First-principles data

Crystal; Theory; Electron barrier from the first layer into the second [eV]; Hole barrier from the first layer into the second [eV]; Calculated first layer's gap [eV]; Calculated second layer's gap [eV]
Cd0.25Mg0.75S/Hg0.125Zn0.875Se on GaAs(001); HSE06 + spin-orbit coupling; -0.465; -1.393; 3.705; 1.847